DFT results

rev-vdW-DF2 predicts that CH<sub>3</sub>CO(ads) → CH<sub>3</sub>C(ads) + O(ads) on the Mo(111) surface has a transition-state C–O bond length for the bond being broken of 1.68 Å, a magnitude of the TS imaginary frequency with the slab atoms held fixed of 330 cm⁻¹, a net charge on the adsorbate at the saddle point (Bader partitioning) of -1.44 e and a ΔZPE‡ (forward) of -0.07 eV. rev-vdW-DF2 gives the C–O cleavage step CO(a) → C(a) + O(a) on the Rh(111) facet precovered by CO at a surface density of 6.0 per nm² (1.01 nm² cell) a transition-state C–O bond length for the bond being broken of 1.92 Å, a magnitude of the TS imaginary frequency with the slab atoms held fixed of 417 cm⁻¹, a net charge on the adsorbate at the saddle point (Bader partitioning) of -0.81 e and a ΔZPE‡ (forward) of -0.07 eV. rev-vdW-DF2 gives the surface reaction HCOOH(ads) → HCO(ads) + OH(ads) on CO-covered Ru(0001) (9.8 CO per nm²) (1.02 nm² cell) (remark: the barrier may be too high, as the path starts above the reactants' lowest state) a transition-state C–O bond length for the bond being broken of 2.08 Å, a magnitude of the TS imaginary frequency with the slab atoms held fixed of 224 cm⁻¹, a net charge on the adsorbate at the saddle point (Bader partitioning) of -0.58 e and a ΔZPE‡ (forward) of -0.09 eV.